First-principles data

Q: What does DFT (LDA) give for perovskite SrTiO3 with 1 Hf for Ti in 4 formula units (stress-free, space group P1, pseudocubic axes a ≤ b ≤ c, single domain at 0 K and fixed strain) (remark: the same calculation in r2SCAN+rVV10 missed its lab check; seems to include a switch that may be irreversible; the cell is polar, so this may be a frozen ferroelectric's response; its symmetry isn't settled; omits the quantum motion that keeps real SrTiO3 non-polar)?
A: The a-axis large-signal dielectric constant κ for a ±1 MV/cm field swing is 139, the change in a-axis polarization from 0 to 1 MV/cm for the field polarity with the smaller response is 10.16 μC/cm², the energy-storage density W at E = 1 MV/cm (E ∥ a, stiffer sense) is 3.90 J/cm³, the field-induced polarization along a at 1 MV/cm (softer sense) is 14.33 μC/cm² and the capacitive energy density at an a-axis electric field of 1 MV/cm with the softer polarity is 4.66 J/cm³.

Task: estimate the rev-vdW-DF2 result for MoO2(C2H5)I(ads) → MoO2(C2H4)I(ads) + H(ads) on the Mo(110) surface.
Answer: TS C···H distance (bond cleavage) 1.48 Å, abs(ν_imag) at the TS, rigid slab 813 1/cm, Bader charge on the adsorbate in the transition state (net) -2.58 e and zero-point energy contribution to the forward activation barrier -0.17 eV

Task: estimate the DD-PBE0 on HSE06 geometries result for a substitutional F impurity at the O site neighboring a substitutional Li impurity at the Zn site in monoclinic InGaZnO4 in P2/m (Ga and Zn ordered in rows, charge +2, spin 1, on the O site with 3 In and 1 Zn at a mean 2.12 Å, about C1 symmetry, nucleus: Ga with 5 O at 1.87 to 2.11 Å, 1.91 Å from the atom with the most spin).
Answer: C_Q(⁶⁹Ga) -16.1 MHz and integrated spin magnetization in the atom's Voronoi volume -0.011 electrons

Q: What does scalar-relativistic r2SCAN give for an isolated neutral Sb–Pt atom pair (lowest electronic state found, positive if the Pt end is positive)?
A: The permanent dipole moment (PDM) at R = 0.9 Å is -2.43 D, the permanent dipole moment (PDM) at R = 1 Å is -1.66 D, the permanent dipole moment (PDM) at R = 1.1 Å is -0.82 D, the permanent dipole moment (PDM) at R = 1.2 Å is -1.80 D, the permanent dipole moment (PDM) at R = 1.3 Å is -1.29 D and the permanent dipole moment (PDM) at R = 1.4 Å is -0.85 D.

Task: estimate the r2SCAN+rVV10 result for the reaction Si-CH3 + HCl → Si-Cl + CH4 of one molecule with one Si-CH3 bond in organosilicate glass (SiCOH) with one methyl group to each Si (modelled as Si22C22O33H66) (at one 1.85 Å bond picked for a low transition state, with the attacked Si bonded to 2 O and 2 C, and the leaving C to 3 H and 1 Si at angles of 111°, 111° and 113° to the bond) (remark: this method missed its lab check on reaction energies; the glass is a bond-switching model).
Answer: Gibbs free energy of reaction at 25 °C with the byproduct released to the gas phase and each gas at 1 bar -1.06 eV, Gibbs free energy of reaction at 400 °C with the byproduct released to the gas phase and each gas at 1 bar -1.03 eV and Gibbs free energy of reaction at 900 °C with the byproduct released to the gas phase and each gas at 1 bar -0.95 eV

Q: What does rev-vdW-DF2 give for AlF adsorbed on Al/Ir-terminated IrAl(110)?
A: The vibrational zero-point energy change accompanying adsorption is 0.05 eV, the sum of net atomic Bader charges over the adsorbate is 1.13 e, the work function change upon adsorption at one adsorbate per 1.02 nm² is 0.37 eV and the largest harmonic frequency of the adsorbed species is 837 1/cm.

Q: What does r2SCAN-D4//ωB97X-D3(BJ) give for the gas-phase dissociative electron attachment e⁻ + TeMe2 → TeMe + CH3⁻ (remark: not checked against measurements)?
A: The thermochemical threshold E_th(0 K) is 2.15 eV.

Q: What does HSE06 (relaxed in HSE06) give for N on O's site in amorphous In-Ga-Zn oxide (In:Ga:Zn = 2:1:2) (at an O site originally bonded to Zn at 1.93 Å, Zn at 1.93 Å, In at 2.16 Å, In at 2.22 Å) (remark: a learned potential made the glass; not checked against measurements, and a related check on crystals missed; one site in one model)?
A: The (+1/0) defect level below the bottom of the conduction band is 0.90 eV, the (0/−1) defect level below the bottom of the conduction band is 1.04 eV, the (+1/−1) defect level above the top of the valence band is 1.39 eV, the (+1/0) defect level above the top of the valence band is 1.46 eV and the (0/−1) defect level above the top of the valence band is 1.32 eV.

Task: estimate the r2SCAN+rVV10 result for the reaction O-H* + HfCp(OMe)3 → O-Hf(C5H5)(OMe)2* + MeOH (HfCp(OMe)3 = (cyclopentadienyl)trimethoxohafnium) at a full inhibitor layer of bis(dimethylamino)dimethylsilane (bound by SiMe2(NMe2)2 + H* → SiC4H12N* + C2H7N; 2.1 per nm²), less one molecule per cell, on a-SiO2 with a surface OH coverage of 4.1 per nm² (1.45 nm² cell) (remark: one patch of a glass that a learned potential made; the reference layer relaxed to a lower form; the slab has a lower form).
Answer: q_Bader of the reacting H atom at the transition state 0.65 e and q_Bader of the reacting Hf atom at the transition state 2.53 e

Q: What does harmonic transition-state theory on RPBE//rev-vdW-DF2 give for *CH3CO → *CH3C + *O on the Co/Si-terminated CoSi2(110) facet?
A: The log10 of the forward rate constant in s⁻¹ at 200 °C is 5.6, the log10 of the forward rate constant in s⁻¹ at 300 °C is 6.8, the log10 of the forward rate constant in s⁻¹ at 400 °C is 7.7 and the log₁₀(k_−1/s⁻¹), reverse step, per site with θ = 1 for each reacting adsorbate, T = 300 °C is -3.2.

Task: estimate the DFT (r2SCAN) result for the O vacancy neighboring the O vacancy in tetragonal HfSiO4 in I41/amd (charge 0, atom: Si with 2 O at 1.70 Å, 1.5 Å from the defect) (remark: the vacancy's electrons may be shared out unevenly).
Answer: ground-state Bader charge of Si 0.86 e and change in Si Bader charge relative to the perfect crystal -2.33 e

Q: What does scalar-relativistic r2SCAN give for an isolated pair of neutral He and I atoms (lowest electronic state found, spin-unrestricted)?
A: The ⟨S^2⟩ at 0.8 Å separation is 0.76, the ⟨S^2⟩ at 0.9 Å separation is 0.76, the ⟨S^2⟩ at 1 Å separation is 0.75, the ⟨S^2⟩ at 1.1 Å separation is 0.75, the ⟨S^2⟩ at 1.2 Å separation is 0.75 and the ⟨S^2⟩ at 1.3 Å separation is 0.75.

Q: What does r2SCAN+rVV10 give for the band of the bend of OH bonded to Hf (one mode per cell) at the reacting site before the step OH* + aniline → NHPh* + H2O on hydroxylated m-HfO2(-111) with 2.3 terminal and 2.3 bridging OH groups per nm² (1.3 nm² cell) (remark: such values missed their lab check in r2SCAN+rVV10)?
A: The band position (harmonic approximation) is 689 1/cm.

Q: What does rev-vdW-DF2//r2SCAN+rVV10 give for the reaction [C5H14NSi]* + Hf(NMe2)4 → NMe2* + [C5H14NSi]Hf(NMe2)3* (Hf(NMe2)4 = tetrakis(dimethylamido)hafnium) at a full inhibitor layer of (dimethylamino)trimethylsilane (bound by SiMe3(NMe2) → SiC5H14N* + ½ H2; 2.0 per nm²) on bare W(110) (1.48 nm² cell) (remark: not checked against measurements)?
A: The transition-state energy relative to the separated reactants is 1.95 eV, the activation energy E_a referenced to the adsorbed state is 2.52 eV and the reaction energy to the adsorbed products, relative to the separated reactants is 0.44 eV.

Task: estimate the r2SCAN+rVV10//rev-vdW-DF2 result for the reaction CHNH* → CH* + NH* on Ru(10-15) (remark: the same calculation in rev-vdW-DF2 missed its lab check).
Answer: activation energy from the adsorbed reactant 0.89 eV

Task: estimate the r2SCAN + Boltzmann transport with a constant mean free path result for cubic SrIrP in P213 (r2SCAN structure) (remark: this method missed its lab check).
Answer: apparent Hall density at T = 295 K based on the magnitude of the average R_H 0.644 ×10²² cm⁻³ and carrier Hall mobility normalised to a mean free path of 1 nm at 295 K 2.55 cm² V⁻¹ s⁻¹

Task: estimate the transition-state theory on optB88-vdW//r2SCAN+rVV10 result for H2O adsorbed on a full inhibitor layer of (dimethylamino)trimethylsilane (bound by SiMe3(NMe2) + H* → SiC3H9* + C2H7N; 2.8 per nm²) on Cu2O(100) with a bridging OH density of 5.6 nm⁻², as a model of the native oxide on Cu (1.43 nm² cell, gas at 10 Pa) (remark: r2SCAN+rVV10 missed its lab check on layers' densities and losses).
Answer: log10(θ) at adsorption-desorption equilibrium for the intact molecule, 250 °C, reactions ignored -11.2

Task: estimate the r2SCAN+rVV10 result for the reaction H* + H* → H2(g) (recombinative desorption) at the two atoms of one dimer (Si-H and Si-H) on otherwise clean Si(001)-2×1, calculated in a cell of four dimers (1.18 nm² cell) (remark: this method missed its lab check on barriers).
Answer: activation energy 2.47 eV and energy barrier of the reverse surface reaction, from adsorbed products 0.44 eV

Task: estimate the scalar-relativistic ωB97M-V result for an isolated pair of neutral La and Au atoms (lowest electronic state found, head-on collision, by centre-of-mass energy) (remark: not checked against measurements).
Answer: r_min at 1000 eV 0.779 Å and r_min at 3000 eV 0.575 Å

Task: estimate the DFT (r2SCAN) result for the Σ21 (4-21)[11-2] symmetric tilt grain boundary in rock-salt TaC (remark: not checked against measurements).
Answer: W_sep (to plain, relaxed crystal faces) 3.38 J/m^2 and single-crystal cleavage work parallel to the boundary planes 5.98 J/m^2

Q: What does r2SCAN+rVV10//rev-vdW-DF2 give for CH2CHCHCHO* + O* → CH2CHCHCO* + OH* on Rh(111) (remark: the same calculation in rev-vdW-DF2 missed its lab check; the slab's lower magnetic state isn't used)?
A: The activation energy E_a (reference: reactants adsorbed separately) is 1.38 eV.

Task: estimate the r2SCAN ΔSCF result for an In atom (with a share of the trapped electrons; neighbours O at 2.13, 2.20, 2.25 and 2.26 Å; nearest metal In at 2.97 Å; 1.69 Å from the defect) at an O vacancy (charge 0; the missing O was bonded to 2 In and 1 Zn; nearest metals In at 1.7 Å, Zn at 1.7 Å, In at 1.8 Å, Zn at 3.4 Å and Zn at 3.5 Å) in amorphous In-Zn-O with In:Zn = 1:1 (remark: not checked against measurements; a learned potential made the glass).
Answer: ΔBE(In 3d) relative to the In mean in the defect-free film -0.25 eV

Q: What does scalar-relativistic Hartree-Fock give for an isolated neutral H–Si atom pair (lowest electronic state found, head-on collision, by centre-of-mass energy) (remark: not checked against measurements)?
A: The r_min at 1000 eV is 0.1095 Å.

Q: What does r2SCAN+rVV10//rev-vdW-DF2 give for Al(acac)(CH3)2 fragment (acac = acetylacetonate) on the Al/Rh-terminated RhAl(110) surface (acac: acetylacetonate) (remark: the same calculation in rev-vdW-DF2 missed its lab check)?
A: The adsorption energy E_ads (negative = bound) is -1.85 eV and the formation energy taking Al(s), CH4(g), H2O(g) and H2(g) as the reference states is 3.52 eV.

Q: What does RPBE//rev-vdW-DF2 give for dissociation of adsorbed CHNH into HCN* and H* on Si-terminated Mo3Si(110)?
A: The activation energy from the adsorbed reactant is 1.39 eV.

Q: What does DFT (LDA) give for Fm3̄m Ga0.75Sc0.25N with oxygen on 12.5% of its anion sites and charge-compensating vacancies on 4.17% of its cation sites (stress-free, one quasi-random Ga34Sc12N42O6 cell) (remark: not checked against measurements)?
A: The lattice constant a is 4.253 Å.

Task: estimate the r2SCAN+rVV10 result for In/Nb co-substituted Pca2₁ ZrO2 (In on 12.5% of cation sites, Nb on 12.5% of cation sites) (stress-free, one quasi-random Zr24In4Nb4O64 cell).
Answer: effective coordination number of O 3.3 and average bond length of O 2.129 Å

Task: estimate the HISS result for interstitial H in a non-crystalline In-Ga-Zn mixed oxide (In:Ga:Zn = 5:1:6 by moles of metal) (mean over sites) (remark: a learned potential made the glass; not checked against measurements; some of its traps are shallow in r2SCAN, and may ionise in a larger cell).
Answer: (+1/−1) defect level below the bottom of the conduction band -0.53 eV and E_C − ε(+1/-1) after any downhill hop in each charge state -0.52 eV

Q: What does ωB97M-V/C-PCM//B3LYP-D4 give for the aqueous cleavage of the Si-Si bond of SiH2-SiH2 in the ring SiH2(SiH2)3 (a cluster model of amorphous silicon) by HF (3 further explicit waters, etchant at 1 mol/L, associative path) (remark: this method missed its lab check)?
A: The effective activation Gibbs energy at 25 °C (maximum rise above the lowest preceding minimum, reactants included) is 86.5 kJ mol⁻¹ and the base-10 logarithm of the per-bond Eyring rate in s⁻¹ at 25 °C and an etchant concentration of 1 mol L⁻¹ is -2.4.

Task: estimate the DFT (r2SCAN) result for a Zn atom (bonded to 5 O; 3.65 Å from the defect) at an O vacancy holding one H (charge +1; as H on metal; the missing O was bonded to 2 In and 2 Zn; nearest metals Zn at 1.9 Å, In at 2.1 Å, In at 2.3 Å, Zn at 2.9 Å and Zn at 3.5 Å) in amorphous In-Zn-O with In:Zn = 1:2 (remark: such values missed their lab check; a learned potential made the glass).
Answer: C_Q (e²qQ/h) of ⁶⁷Zn -16.6 MHz and quadrupolar asymmetry parameter η_Q 0.31

Task: estimate the B2GP-PLYP-D3(BJ)//ωB97X-D3(BJ) result for the gas-phase dissociative electron attachment e⁻ + GeH2(tBu) → GeH(tBu)⁻ + H (remark: not checked against measurements).
Answer: thermochemical threshold E_th(0 K) 1.45 eV

Q: What does scalar-relativistic r2SCAN give for an isolated pair of neutral N and Sb atoms (lowest electronic state found, the interaction energy over the bare nuclei's repulsion) (remark: not checked against measurements)?
A: The ratio of the interatomic potential to the unscreened nuclear Coulomb repulsion at 0.45 Å is 0.0889, the ratio of the interatomic potential to the unscreened nuclear Coulomb repulsion at 0.5 Å is 0.0733, the ratio of the interatomic potential to the unscreened nuclear Coulomb repulsion at 0.6 Å is 0.0497, the ratio of the interatomic potential to the unscreened nuclear Coulomb repulsion at 0.7 Å is 0.0342, the ratio of the interatomic potential to the unscreened nuclear Coulomb repulsion at 0.8 Å is 0.0241 and the ratio of the interatomic potential to the unscreened nuclear Coulomb repulsion at 0.9 Å is 0.0173.